Computed values

- Ru(0001) with a quarter monolayer of atomic oxygen adsorbed at hcp hollows in a (2×2) arrangement, surface Ru atom (bonded to 9 Ru, and to C of the adsorbate; 1.1 Å below the adsorbate-free surface's top heavy atom) beside the adsorbed product of the step Ru(dmbd)(CO)3 → Ru(dmbd)(CO)2* + CO* (dmbd = 2,3-dimethylbutadiene), surface coverage 0.99 nm⁻²: RPBE ΔSCF on r²SCAN+rVV10 geometries (remark: its lab check passed, but had no case like this; the product may have lower forms) BE(Ru 3d5/2) relative to the Fermi edge with single-line experimental calibration 279.82 eV, ΔEB(Ru 3d5/2) relative to the substrate line -0.18 eV
- hydroxylated monoclinic ZrO2(-111), with 4.5 bridging OH per nm², MoO2Cl2 adsorbed on a full inhibitor layer of butylphosphonic acid (bound by BuPO3H2 + OH* → PC4H10O3* + H2O; 4.5 per nm²), 1.33 nm² cell, gas at 10 Pa: transition-state theory on r²SCAN+rVV10 (remark: not checked against measurements; the reference layer relaxed to a lower form; with estimated vibrations) log10(equilibrium coverage) of the molecularly adsorbed species at 400 °C, as a fraction of sites and with reactions neglected -9.5
- titanium disilicide in Fddd, suspended 0.56 nm diameter [001]-oriented nanowire, a < b < c setting, 15 atoms per wire unit cell, composition Ti5Si10, T = 300 K, transport along the wire axis: RPBE on rescaled r²SCAN geometries (remark: not checked against measurements; partly reconstructed from the ideal cut; gapped, so only thermal carriers conduct and the value is very unsure) G_ball 0.338 G₀, ballistic conductance per unit area 0.104 ×10¹⁵ S/m², ballistic conductance per unit area relative to bulk 0.197, relative conductivity σ/σ_bulk (constant-τ approximation, same τ for both) 0.0422, percentage of ballistic conductance carried by majority-spin electrons 36 %
- decomposition of chemisorbed or physisorbed CH3NCH2 to surface-bound CH3NCH and H on Co/Si-terminated CoSi(100): optB88-vdW//rev-vdW-DF2 (remark: the same calculation in rev-vdW-DF2 missed its lab check) activation energy (Ea) relative to the adsorbed reactant state 0.65 eV, energy of the activated complex relative to the reactant in the gas phase -1.19 eV
- SiH2Cl2 adsorbed on Si-terminated CoSi2(111): rev-vdW-DF2 (remark: this method missed its lab check) adsorption energy E_ads (negative = bound) -0.35 eV, formation energy (gas-phase references: HCl, SiH4, H2) -1.94 eV
- H-terminated Si0.5Ge0.5(100)-(2×1) surface with one H per dimer atom, etch step (*Ge)(*GeH)(*Si)SiH + HF(g) → (*Ge)(*Si)SiHF + *GeH2 (HF breaking the Si-Ge dimer bond), initial bond lengths at one Si site: Si–H 1.49 Å, Si–Si 2.36 Å, Si–Ge 2.40 and 2.45 Å, cell area 1.22 nm²: transition-state theory on rev-vdW-DF2//r²SCAN+rVV10 (remark: r2SCAN+rVV10 missed its lab check on barriers; one random arrangement of the alloy) log10 r (r in s⁻¹ per free site) from the gas phase at 1 Torr, 25 °C -15.3, log10 r (r in s⁻¹ per free site) from the gas phase at 1 Torr, 250 °C -7.3, log10 r (r in s⁻¹ per free site) from the gas phase at 1 Torr, 600 °C -2.9, log10 of the rate coefficient in s⁻¹ for crossing the activation barrier from the adsorbed state, 25 °C -9.0, log10 of the rate coefficient in s⁻¹ for crossing the activation barrier from the adsorbed state, 250 °C 0.1
- dual cation-doped m-HfO2 (P21/c) with Y on 12.5% and Ce on 6.25% of cation sites and charge-compensating vacancies on 3.12% of O sites, fully relaxed, single Hf26Y4Ce2O62 SQS: r²SCAN+rVV10 pseudocubic short-axis length 5.184 angstrom, intermediate-length cell edge in the pseudocubic setting 5.196 angstrom, max(apc, bpc, cpc) 5.348 angstrom
- the reaction AlFI* → AlI* + F* on Al-terminated Al3Ti(110): rev-vdW-DF2 Al-F bond length in the transition state (breaking bond) 2.68 angstrom, absolute value of the transition-state imaginary frequency, frozen slab 94 cm^-1, net Bader charge of the adsorbate at the transition state -1.13 e, change in forward activation energy on including zero-point energy -0.02 eV
- bare amorphous Al2O3, Al atom (bonded to 2 C and Cl, and to O of the surface) of intact adsorbed AlMe2Cl, coverage 0.90 per nm²: HSE06 ΔSCF on r²SCAN+rVV10 geometries (remark: its lab check passed, but had no case like this; one small patch, and a learned potential made the glass; its calibration, in a metal, may not carry over; at best metastable, as a reacted form is lower) Al 2p3/2 BE (vs. E_vac of the adsorbate-free surface, one-point calibration to experiment) 79.11 eV
- the gas-phase reaction Ti(N(CH3)2)2Cl2 → Ti(N(CH3)2)2Cl + Cl: r²SCAN+rVV10//PBE0-D3(BJ) (remark: not checked against measurements) heat of reaction, ΔH, at 298 K 462.2 kJ mol⁻¹
- perovskite SrTiO3 with 5 Ti replaced by Sn in a supercell of 8 formula units, stress-free P1 structure, one SQS configuration, axes of the pseudocubic cell with a ≤ b ≤ c: LDA (remark: the same calculation in PBEsol on the r2SCAN+rVV10 structure missed its lab check) clamped-ion permittivity ε∞,a 4.81, ion-clamped dielectric constant along b 4.82, ε∞ along c 4.83
- Cp adsorbed on Ir(111) precovered with 5.8 O per nm², 1.03 nm² of surface per periodic cell: rev-vdW-DF2 net Bader charge of the adsorbate 0.05 e, adsorption-induced work function change -1.04 eV, upper end of the adsorbate's harmonic vibrational spectrum 3113 cm^-1
- amorphous SiO2 with 4.1×10¹⁴ OH/cm², Mo(CO)6 adsorbed on a full inhibitor layer of butylphosphonic acid (bound by BuPO3H2 + OH* → PC4H10O3* + H2O; 3.4 per nm²), less one molecule per cell,, cell footprint 1.45 nm²: optB88-vdW//r²SCAN+rVV10 (remark: not checked against measurements; one patch of a glass that a learned potential made; the slab has a lower form) molecular adsorption energy (negative if bound) -1.26 eV
- Si-terminated HfSi(210) slab with SiBr2CH3 adsorbed (bulk axes b < c < a): r²SCAN+rVV10//rev-vdW-DF2 (remark: the same calculation in rev-vdW-DF2 missed its lab check) E_form using CH4, SiH4, HBr and H2 gases as references -3.40 eV
- single W_Rh defect on a site 0.7 Å under the stepped (211) surface of Rh: rev-vdW-DF2 height h of W above the top atoms of the bare surface -0.78 angstrom, deviation of the tungsten atom from the regular lattice position 0.08 angstrom, nearest-neighbor W–Rh distance 2.57 angstrom, AIM atomic charge q_W 0.99 e, maximum host-atom displacement Δr_max 0.05 angstrom
- polar Pca2₁ HfO2 containing In on 6.25% of cation sites together with compensating O-site vacancies on 1.56% of O sites, (111) film with εxx = εyy = 0% in the film plane, one quasirandom Hf30In2O63 supercell, monodomain, index 1 for the long axis, index 3 for the polarization direction relative to fluorite: LDA (remark: not checked against measurements) elastic stiffness constant C44 90 GPa, elastic stiffness constant C55 91 GPa, elastic stiffness constant C66 126 GPa
- B in place of one Rh atom 0.2 Å below the Al/Rh-terminated RhAl(110) surface: r²SCAN+rVV10 on rescaled rev-vdW-DF2 geometries (remark: the same calculation in rev-vdW-DF2 missed its lab check on pure metals) formation energy of substitutional B at the Rh site relative to BH3(g) − 3/2 H2(g) and Rh(s) 2.35 eV, ΔE_seg (this site minus the equivalent site at 4.3 Å depth) -1.48 eV
- monoclinic hafnia, diffusion of the S_O-v_O complex, path: the lowest for long-range travel within one plane, charge 0: r²SCAN (remark: not checked against measurements) barrier height for migration 3.03 eV
- a shorted capacitor of polar (Pca21) Hf0.5Zr0.5O2 (001) between Mo(110) electrodes, 8 cation planes thick, ordered alloy, bcc Mo strained to fit the film, abrupt single-domain model, polarization counted from cubic fluorite, with 1/2 H added for each outermost cation at its top interface, polarized away from the top interface, at the interface that the polarization points toward: r²SCAN+rVV10 (remark: not checked against measurements; the film reconstructed here) 2D density of Zr(film)···Mo(electrode) close contacts 13.9 per nm², shortest distance from a film zirconium atom to an electrode molybdenum atom 2.79 angstrom, avg. contact length, film Zr to electrode Mo 3.18 angstrom
- Br-atom loss on electron ionization of gaseous GeCl3Br (products: GeCl3⁺ + Br + 2 e⁻): r²SCAN-D4//ωB97X-D3(BJ) (remark: not checked against measurements) thermodynamic energy threshold E_thr at 0 K 11.72 eV
- Si(100)-(2×1) slab fully Cl-capped at the dimers, one Cl per dimer atom, etch step (*Ge)SiCl3 + *Ge-Cl → *Ge-*Ge + SiCl4(g) (SiCl4 leaving, with a neighbour's Cl; once the site has reacted with 2 Cl2; Ge in place of three of the site's Si neighbours), simulation cell with a 1.18 nm² cross-section parallel to the surface: rev-vdW-DF2//r²SCAN+rVV10 (remark: r2SCAN+rVV10 missed its lab check on barriers; includes the strain of a crowded layer; other bonds change too) reverse barrier from the adsorbed products 1.49 eV
- rhodium(III) oxide(II): rev-vdW-DF2 shortest O-O interatomic distance 2.655 angstrom, d_min(O-Rh) 1.996 angstrom, shortest Rh-Rh interatomic distance 2.841 angstrom
- amorphous InGaZnO4 with a low mass density of 5.53 g cm⁻³, Ga atom (with a share of the trapped electrons; neighbours O at 1.89, 1.91 and 1.94 Å; nearest metal Zn at 2.55 Å; 1.39 Å from the defect) at an O vacancy (charge 0; the missing O was bonded to 2 In, 1 Ga and 1 Zn; nearest metals Ga at 1.4 Å, Zn at 1.6 Å, In at 2.5 Å, In at 2.9 Å and Ga at 3.1 Å): HSE06 ΔSCF on r²SCAN geometries (remark: not checked against measurements; a learned potential made the glass) ΔBE(Ga 2p) relative to the Ga mean in the defect-free film -0.32 eV
- non-crystalline In–Ga–Zn oxide with [In]:[Ga]:[Zn] = 2:1:1, Ga atom (bonded to 4 O and 1 H; to 4 O without the defect; 1.71 Å from the defect) at an O vacancy holding one H (charge -1; as H on metal; the missing O was bonded to 2 Ga and 1 Zn; nearest metals Ga at 1.7 Å, Ga at 1.9 Å, Zn at 2.4 Å, Ga at 2.6 Å and Ga at 3.7 Å): r²SCAN (remark: such values missed their lab check; a learned potential made the glass; the structure isn't a minimum in HSE06; metals trap two of the electrons, and in HSE06 such forms are almost never as stable as charge +1) ⁷¹Ga quadrupole coupling C_Q (eQV_zz/h) -11.2 MHz, η (EFG) 0.65